DFT results

We ran HSE06 hybrid DFT on a neutral vacancy on the lanthanum sublattice in MgLa$_2$CoC (#123) (cell size N$_{atoms}$ = 30) and found that its density of states within about 0.4 eV of the Fermi level is 0.522 states/eV per atom.